Calculated properties

At the RPBE-D3//r2SCAN+rVV10 level, EtCOOH adsorbed on Si(100)-(2×1), with one Cl on each dimer atom (coverage 0.85 per nm², reacted: 1 of its O on 1 Si, 1 of its C on 1 Si, inserted into a surface bond, and in the surface 1 Si-Si bond opened) (remark: not checked against measurements; other products may be lower) shows an energy of reactive adsorption from the gas phase, negative for exothermic adsorption of 0.40 eV. At the RPBE-D3//r2SCAN+rVV10 level, InEt3 adsorbed on bare wurtzite ZnO(10-10) (coverage 0.75 per nm², reacted: split into InC4H10 (on O) and C2H5 (on Zn), 1 In-C bond opened) (remark: not checked against measurements; other products may be lower) shows an energy of reactive adsorption from the gas phase, negative for exothermic adsorption of -2.38 eV. According to r2SCAN+rVV10, Hf(NEtMe)4 adsorbed on α-cristobalite SiO2(101) with 4.9 single silanols per nm² (coverage 0.61 per nm², reacted: HfC12H34N4 (with H2 from the surface, on O)) (remark: this method missed its lab check; other products may be lower) has an energy of reactive adsorption from the gas phase, negative for exothermic adsorption of -2.93 eV. According to HSE06-D3//r2SCAN+rVV10, 2,2,6,6-tetramethyl-3,5-heptanedione (enol) adsorbed on Si0.5Ge0.5(100)-(2×1), with one H on each dimer atom (coverage 0.41 per nm², reacted: C11H21O2 (with H from the surface, on Si)) (remark: not checked against measurements; one random arrangement of the alloy; other products may be lower) has an energy of reactive adsorption from the gas phase, negative for exothermic adsorption of -1.52 eV. According to RPBE-D3//r2SCAN+rVV10, adsorbed SiCl4 on a bare β-Si3N4 (10-10) surface (coverage 0.76 per nm², reacted: split into SiCl2 (on N) and 2 × Cl (on Si), 2 Si-Cl bonds opened) (remark: not checked against measurements; other products may be lower) has an energy of reactive adsorption from the gas phase, negative for exothermic adsorption of -6.06 eV. According to r2SCAN+rVV10, SiMe3F adsorbed on bare α-Al2O3(0001) (coverage 0.73 per nm², reacted: split into SiC2H6F (on Al and O) and CH3 (on Al), 1 Si-C bond opened) (remark: not checked against measurements; other products may be lower) has an energy of reactive adsorption from the gas phase, negative for exothermic adsorption of -1.64 eV. At the rev-vdW-DF2 level, SiHCl3 on the clean Ta-terminated (0001) surface of θ-TaN (coverage 1.12 per nm², reacted: split into SiH (on Ta) and 3 × Cl (on Ta), 3 Si-Cl bonds opened) (remark: the same calculation in r2SCAN+rVV10 missed its lab check; the surface is metastable, as it has a lower form; other products may be lower) shows an energy of reactive adsorption from the gas phase, negative for exothermic adsorption of -6.78 eV. According to rev-vdW-DF2//r2SCAN+rVV10, F2 adsorbed on Ge(100)-(2×1), with one H on each dimer atom (coverage 0.78 per nm², reacted: split into HF (with H from the surface, unbound) and F (on Ge), 1 F-F bond opened) (remark: not checked against measurements) has an energy of reactive adsorption from the gas phase, negative for exothermic adsorption of -6.33 eV. According to r2SCAN+rVV10, HI adsorbed on amorphous HfO2 with 6.7 OH per nm² (coverage 0.84 per nm², reacted: split into I (on Hf) and H (on O), 1 I-H bond opened) (remark: not checked against measurements; one small patch, and a learned potential made the glass; other products may be lower) has an energy of reactive adsorption from the gas phase, negative for exothermic adsorption of -1.54 eV. According to rev-vdW-DF2, Mo(NMe2)4 adsorbed on bare W(110) (coverage 0.88 per nm², reacted: split into MoC8H22N4 (on W) and 2 × H (on W), 3 C-H bonds opened and 1 Mo-H bond formed) (remark: the same calculation in r2SCAN+rVV10 missed its lab check; other products may be lower) has an energy of reactive adsorption from the gas phase, negative for exothermic adsorption of -6.16 eV. According to rev-vdW-DF2, CF on NH-terminated TiN(111), with 1 ML NH in the next-layer N sites (coverage 1.08 per nm², reacted: split into CHN (with NH from the surface, unbound) and F (on Ti), 1 C-F bond opened) (remark: not checked against measurements; an idealized termination; other products may be lower) has an energy of reactive adsorption from the gas phase, negative for exothermic adsorption of -4.24 eV. At the r2SCAN+rVV10 level, H2S adsorbed on bare hexagonal La2O3(0001) (coverage 0.83 per nm², reacted: split into SH (on La) and H (on O), 1 S-H bond opened) (remark: not checked against measurements; other products may be lower) shows an energy of reactive adsorption from the gas phase, negative for exothermic adsorption of -1.29 eV.